Calculated properties

gaseous GeF2(NH2)2 (name: diaminodifluorogermane) was studied in PBE0-D3(BJ)//ωB97X-D3(BJ) (remark: not checked against measurements), where its vertical ionization energy equals 10.51 eV, its adiabatic ionization energy (AIE) equals 9.78 eV, its adiabatic EA equals 0.19 eV and its vertical photodetachment energy of the anion equals 2.44 eV.

Within CCSD(T)//ωB97X-D3(BJ), gaseous FeF3 (name: iron trifluoride) (remark: not checked against measurements; a large triples correction; spin-contaminated) is found to have a vertical ionization energy of 13.65 eV.

gaseous TaEtCl3 (name: trichloro(ethyl)tantalum) was studied in ωB97M-V//ωB97X-D3(BJ) (remark: not checked against measurements), where its vertical ionization energy equals 7.23 eV, its adiabatic ionization potential with rearrangement of the cation equals 6.74 eV and its EA (vertical) equals 1.13 eV.

gaseous Au(PF3) (name: (trifluorophosphine)gold) was studied in PBE0-D3(BJ)//ωB97X-D3(BJ) (remark: not checked against measurements), where its vertical ionization energy equals 7.49 eV, its adiabatic ionization energy (AIE) equals 7.25 eV, its EA (vertical) equals 0.99 eV, its adiabatic EA equals 2.04 eV and its vertical photodetachment energy of the anion equals 2.66 eV.

gaseous SnH2Br (name: bromodihydridotin) was studied in CCSD(T)//ωB97X-D3(BJ) (remark: not checked against measurements), where its vertical ionization energy equals 8.55 eV, its adiabatic ionization energy (AIE) equals 7.72 eV, its EA (vertical) equals 1.94 eV, its adiabatic EA equals 2.64 eV and its vertical photodetachment energy of the anion equals 3.11 eV.

gaseous GeCpCl3 (name: trichloro(cyclopentadienyl)germane) was studied in ωB97M-V//ωB97X-D3(BJ) (remark: not checked against measurements), where its vertical ionization energy equals 8.89 eV, its adiabatic ionization energy (AIE) equals 8.53 eV, its EA (vertical) equals 0.19 eV, its adiabatic EA equals 1.46 eV and its vertical photodetachment energy of the anion equals 3.15 eV.

gaseous Mo(NtBu)(NH2)2 (name: diamido(tert-butylimido)molybdenum) was studied in r2SCAN-D4//ωB97X-D3(BJ) (remark: not checked against measurements; a ground state's spin is unsure), where its vertical ionization energy equals 5.75 eV, its adiabatic ionization energy (AIE) equals 5.76 eV and its adiabatic EA equals 0.78 eV.

Within B2GP-PLYP-D3(BJ)//ωB97X-D3(BJ), gaseous Ta(OEt)4 (name: tetraethoxotantalum) (remark: not checked against measurements) is found to have a vertical ionization energy of 5.98 eV, an adiabatic ionization energy (AIE) of 4.10 eV, an EA (vertical) of 0.18 eV, an adiabatic EA of 0.71 eV and a vertical photodetachment energy of the anion of 1.10 eV.

Within B2GP-PLYP-D3(BJ)//ωB97X-D3(BJ), gaseous NbI (name: niobium monoiodide) (remark: not checked against measurements) is found to have a vertical ionization energy of 6.98 eV and an adiabatic ionization energy (AIE) of 6.93 eV.

Within r2SCAN-D4//ωB97X-D3(BJ), gaseous BCl (name: boron monochloride) (remark: this method's mean absolute error is over its lab check's limit) is found to have a vertical ionization energy of 9.75 eV.

gaseous Ru(dmbd)(CO)3 (name: tricarbonyl(2,3-dimethylbutadiene)ruthenium) was studied in r2SCAN-D4//ωB97X-D3(BJ) (remark: not checked against measurements), where its vertical ionization energy equals 8.09 eV, its adiabatic ionization energy (AIE) equals 7.47 eV, its EA (adiabatic, to the rearranged anion) equals 0.54 eV and its vertical detachment energy of the isomerized anion equals 2.14 eV.

Within B2GP-PLYP-D3(BJ)//ωB97X-D3(BJ), gaseous Ni(CO)2(thf) (name: dicarbonyl(tetrahydrofuran)nickel) (remark: not checked against measurements; the double hybrid and the other functionals disagree) is found to have a vertical ionization energy of 8.61 eV and an adiabatic ionization energy (AIE) of 8.06 eV.

gaseous MoO2MeCl (name: chloro(methyl)dioxomolybdenum) was studied in B2GP-PLYP-D3(BJ)//ωB97X-D3(BJ) (remark: not checked against measurements; spin-contaminated), where its vertical ionization energy equals 11.86 eV.

Within B2GP-PLYP-D3(BJ)//ωB97X-D3(BJ), gaseous GeClI2 (name: chlorodiiodogermyl radical) (remark: not checked against measurements) is found to have a vertical ionization energy of 8.51 eV, an adiabatic ionization energy (AIE) of 7.78 eV and an adiabatic EA of 3.73 eV.

Within PBE0-D3(BJ)//ωB97X-D3(BJ), gaseous Al(O)H (name: hydridooxoaluminium) (remark: not checked against measurements) is found to have a vertical ionization energy of 9.86 eV, an adiabatic ionization energy (AIE) of 9.62 eV, an adiabatic EA of 1.13 eV and a vertical photodetachment energy of the anion of 1.76 eV.

gaseous W(NH3) (name: amminetungsten) was studied in r2SCAN-D4//ωB97X-D3(BJ) (remark: not checked against measurements), where its vertical ionization energy equals 5.65 eV, its adiabatic ionization energy (AIE) equals 5.66 eV, its EA_ad (anion is a loosely bound fragment complex) equals 0.31 eV and its vertical detachment energy of the anion (weakly bound fragments) equals 0.85 eV.